Computed values

| Crystal | Case | Functional | Remark | Result |
|---|---|---|---|---|
| gaseous TaOI2⁺ | singlet, cation of: diiodooxotantalum | ωB97X-D3(BJ) | - | Hirshfeld charge q(Ta) 0.91 e; Hirshfeld charge q(O) -0.26 e; charge on each iodine atom by Hirshfeld partitioning 0.17 e |
| gaseous TaMe2⁻ | triplet, anion of: dimethyltantalum | ωB97X-D3(BJ) | a ground state's spin is unsure | Hirshfeld charge q(Ta) -0.23 e; stockholder (Hirshfeld) charge on each methyl ligand -0.38 e; Hirshfeld spin density on Ta 1.96; Hirshfeld spin density on each methyl ligand 0.02 |
| gaseous TaFCl2⁻ | doublet, anion of: dichlorofluorotantalum | ωB97X-D3(BJ) | - | Hirshfeld charge q(Ta) -0.06 e; Hirshfeld charge q(F) -0.27 e; charge on each chlorine atom by Hirshfeld partitioning -0.33 e; Hirshfeld spin density on Ta 0.88; Hirshfeld spin density on F 0.00; Hirshfeld spin population per Cl atom 0.06 |
| gaseous Ta(NtBu)(OH)2 | name: (tert-butylimido)dihydroxotantalum | ωB97X-D3(BJ) | - | Hirshfeld charge q(Ta) 0.66 e; Hirshfeld charge on the NtBu ligand -0.30 e; q_Hirshfeld per OH ligand -0.18 e; Hirshfeld spin density on Ta 0.98; Hirshfeld spin on the t-butylimido ligand 0.00; integrated spin density per hydroxyl ligand (Hirshfeld partitioning) 0.01 |
| gaseous Ta(NH2)3 | name: triamidotantalum | ωB97X-D3(BJ) | - | Hirshfeld charge q(Ta) 0.35 e; Hirshfeld partial charge of each amido group -0.11 e |
| gaseous TaClBr2⁻ | quartet, anion of: dibromochlorotantalum | ωB97X-D3(BJ) | - | Hirshfeld charge q(Ta) 0.04 e; Hirshfeld charge q(Cl) -0.34 e; charge on each bromine atom by Hirshfeld partitioning -0.35 e; Hirshfeld spin density on Ta 2.65; Hirshfeld spin density on Cl 0.11; Hirshfeld spin population per Br atom 0.12 |
| gaseous Ta(NEt2)2⁺ | singlet, rearranged, cation of: bis(diethylamido)tantalum | ωB97X-D3(BJ) | a ground state's spin is unsure | Hirshfeld charge q(Ta) 0.55 e |
| gaseous Ta(OEt)2⁺ | singlet, cation of: diethoxotantalum | ωB97X-D3(BJ) | a ground state's spin is unsure | Hirshfeld charge q(Ta) 0.85 e; Hirshfeld charge on each ethoxo ligand 0.08 e |
| gaseous TaCl3I⁻ | triplet, anion of: trichloroiodotantalum | ωB97X-D3(BJ) | - | Hirshfeld charge q(Ta) 0.27 e; charge on each chlorine atom by Hirshfeld partitioning -0.31 e; Hirshfeld charge q(I) -0.33 e; Hirshfeld spin density on Ta 1.57; Hirshfeld spin population per Cl atom 0.10; Hirshfeld spin density on I 0.13 |
| gaseous TaCl4(NC4H8)⁺ | doublet, cation of: tetrachloro(pyrrolidino)tantalum | ωB97X-D3(BJ) | - | Hirshfeld charge q(Ta) 0.68 e; minimum Hirshfeld charge on a single Cl atom -0.03 e; max. Hirshfeld charge on one Cl atom -0.01 e; Hirshfeld charge on the pyrrolidino ligand 0.39 e; Hirshfeld spin density on Ta 0.02; minimum Hirshfeld spin population on any Cl atom 0.01 |
| gaseous TaClBr | name: bromochlorotantalum | ωB97X-D3(BJ) | a ground state's spin is unsure | Hirshfeld charge q(Ta) 0.34 e; Hirshfeld charge q(Cl) -0.18 e; Hirshfeld charge q(Br) -0.16 e; Hirshfeld spin density on Ta 2.94; Hirshfeld spin density on Cl 0.03; Hirshfeld spin density on Br 0.03 |
| gaseous TaF3(NH2) | name: amidotrifluorotantalum | ωB97X-D3(BJ) | - | Hirshfeld charge q(Ta) 0.82 e; charge on each fluorine atom by Hirshfeld partitioning -0.25 e; net Hirshfeld charge on the amido (NH2) group -0.09 e; Hirshfeld spin density on Ta 0.85; Hirshfeld spin population per F atom 0.03; Hirshfeld spin population ρ_s(amido) 0.05 |
| gaseous Ta(NEt)F3⁺ | doublet, cation of: (ethylimido)trifluorotantalum | ωB97X-D3(BJ) | - | Hirshfeld charge q(Ta) 1.19 e; Hirshfeld charge on the ethylimido ligand 0.23 e; charge on each fluorine atom by Hirshfeld partitioning -0.14 e; Hirshfeld spin density on Ta 0.12; Hirshfeld spin population on the ethylimido ligand 0.84; Hirshfeld spin population per F atom 0.02 |
| gaseous TaBr5⁻ | doublet, anion of: tantalum pentabromide | ωB97X-D3(BJ) | - | Hirshfeld charge q(Ta) 0.33 e; minimum Hirshfeld charge on a single Br atom -0.33 e; max. Hirshfeld charge on one Br atom -0.20 e; Hirshfeld spin density on Ta 0.78; minimum Hirshfeld spin population on any Br atom 0.00; max. Hirshfeld spin on any one Br atom 0.06 |
| gaseous TaO(OH)2⁺ | singlet, cation of: dihydroxooxotantalum | ωB97X-D3(BJ) | - | Hirshfeld charge q(Ta) 1.32 e; Hirshfeld charge of the lone O atom attached to the central Ta atom -0.29 e; q_Hirshfeld per OH ligand -0.02 e |
| gaseous Ta(SiMe3)F4 | name: tetrafluoro(trimethylsilyl)tantalum | ωB97X-D3(BJ) | - | Hirshfeld charge q(Ta) 0.79 e; Hirshfeld charge on the trimethylsilyl ligand 0.09 e; charge on each fluorine atom by Hirshfeld partitioning -0.22 e |
| gaseous TaI5⁻ | doublet, anion of: tantalum pentaiodide | ωB97X-D3(BJ) | - | Hirshfeld charge q(Ta) 0.23 e; minimum Hirshfeld charge on a single I atom -0.31 e; max. Hirshfeld charge on one I atom -0.18 e; Hirshfeld spin density on Ta 0.79; minimum Hirshfeld spin population on any I atom 0.00; max. Hirshfeld spin on any one I atom 0.07 |
| gaseous TaCl4(OMe)⁺ | doublet, cation of: tetrachloro(methoxo)tantalum | ωB97X-D3(BJ) | - | Hirshfeld charge q(Ta) 0.75 e; minimum Hirshfeld charge on a single Cl atom -0.02 e; max. Hirshfeld charge on one Cl atom 0.09 e; Hirshfeld charge of the OMe group 0.12 e; Hirshfeld spin density on Ta 0.01; minimum Hirshfeld spin population on any Cl atom 0.00 |